Computed values

Ca3TaN3 (No. 63), (001) face, 10.2 Å film by HISS -> theoretical bandgap 1.25 eV
Mo2CuAl9 (No. 149), neutral Va_{Mo} (next to 12 Al), 36-atom cell, from the pure elements by HSE06 hybrid DFT (remark: doubtful: it includes the strain energy of another functional's geometry) -> formation energy 3.17 eV
ZrVSb (No. 139), (100) face, 8.0 Å film by HSE06 hybrid DFT (remark: doubtful: it includes the strain energy of another functional's geometry) -> E_surf 1.74 J/m2
Ca3NbN3 (No. 63), C_{N} (6-fold site), 1 in 12 by HSE06 hybrid DFT -> theoretical occupied-unoccupied gap 0.000 eV
Mg2Zn5STe6 (No. 160), neutral Va_{Te} (site 2 of 6), 42-atom cell, from the pure elements by PBEsol+D3(BJ) (remark: doubtful: it includes the strain energy of another functional's geometry) -> formation energy 2.92 eV
Co3CuAu5In6 (No. 157), middle pair by HSE06 hybrid DFT (remark: doubtful: it includes the strain energy of another functional's geometry) -> binding energy Eb of the defect pair (negative for attraction) -0.816 eV
InAl7P6As2 (No. 8), Se_{As} (site 1 of 2), 1 in 4 by r2SCAN meta-GGA -> cell parameter a 25.75 Å, lattice parameter b 3.937 Å, lattice parameter c 6.845 Å, mean dopant–neighbour distance over the 4 closest atoms 2.532 Å, change in cell volume per atom -0.286 %
Zr4AuGe (No. 124), Bi_{Ge}, 1 in 4 by r2SCAN meta-GGA -> cell parameter a 6.752 Å, lattice parameter c 5.573 Å, mean dopant–neighbour distance over the 10 closest atoms 2.960 Å, change in cell volume per atom 2.491 %